First-principles data

According to r2SCAN+D3(BJ), a 2D form of ordered In0.5Ga0.5Se in R3m (1 layer) (remark: doubtful) has an electron affinity of 4.08 eV. According to DFT-r2SCAN, the (110) face of B3 BeS (5.2 Å film) has an electron affinity of 4.02 eV. According to PBE0@PBE, the (11-20) face of BeCdSSe in R3m (7.7 Å film) has an electron affinity of 3.06 eV. According to PBEsol+D3(BJ), a sheet of Sb2SSeTe in Pm (3 layers) (remark: doubtful) has an electron affinity of 4.44 eV. At the TPSS level, a sheet of GeSb2Se2Te2 in R3m (1 layer) (remark: doubtful) shows an electron affinity of 4.69 eV. According to DFT-r2SCAN, the (010) face of ordered GaAs0.8Sb0.2 in Cm (8.3 Å film) has an electron affinity of 3.78 eV. At the PBE+D3(BJ) level, a 2D form of 4H-S2Sn (1 layer) shows an electron affinity of 5.17 eV. Experiment gives S2Sn (P-3m1) an electron affinity of 4.16 eV (single crystal, 300 K, slight surface contamination, possible band bending, XPS and IPES). At the PBE+D3(BJ) level, the (11-20) surface of Ga2NP in R3m (5.3 Å film) shows an electron affinity of 4.53 eV. According to HSE06@PBE, the (100) face of Al3AsP2 in Imm2 (7.8 Å film) has an electron affinity of 4.05 eV. At the DFT-PBEsol level, a 2D form of Hf2S6Ti shows an electron affinity of 5.50 eV. According to DFT-PBE, the (110) face of zinc-blende HgSe (8.9 Å film) has an electron affinity of 4.78 eV. At the DFT-r2SCAN level, the (100) face of As2Ga3P in Imm2 (5.9 Å film) shows an electron affinity of 4.81 eV.